compound  system  method  remark  rising-edge energy at 0.25 Mb in the O K-edge absorption spectrum [eV]  spectral centroid Ec of the oxygen K-edge absorption in the range 528 to 548 eV [eV]  O K-edge XANES peak energy (peak 1 of 2) [eV]  absorption peak position E_peak at the O K edge (peak 2 of 2) [eV]
a-InGaZnO4 cooled at a rate of 3 × 10¹² K/s  O atom (neighbours Ga at 1.81 Å (which has 4 O), Ga at 1.82 Å (4 O), Zn at 2.01 Å (5 O)), pristine, quenched model 6, 1 eV broadening, energies calibrated against the measured ZnO peak  r2SCAN with half a core hole  such values missed their lab check; a learned potential made the glass  532.70  539.47  536.9  543.3